PdZrF8 (space group P4_2/m, no. 84) by r2SCAN+rVV10 -> formation energy -2.6 eV/atom